1. Ti2RuIrO8 (Cmm2): LDA calculated band gap 0.0 eV
2. Ge4Sb2BrI (Cm): PBEsol calculated band gap 0.0 eV
3. NbNiSi (F-43m), biaxially strained by -2.25% in the (111) plane, cell otherwise fixed: PBEsol calculated band gap 0.0 eV
4. Al6Te2Se3S (Cm): PBE+D3 calculated band gap 1.2 eV